First-principles data

Li3LaSb2 (P-3m1, No. 164) | PET-OMat-S (machine-learned potential) | formation energy from the elements -0.9 eV atom⁻¹
Nb7Ru (Im-3m, No. 229) | HSE06 | formation energy from the elements -0.2 eV atom⁻¹
PrVO3 (Pm-3m, No. 221) | r2SCAN (remark: doubtful) | formation energy from the elements -3.2 eV atom⁻¹
La4Al3 (R-3, No. 148) | r2SCAN | formation energy from the elements -0.3 eV atom⁻¹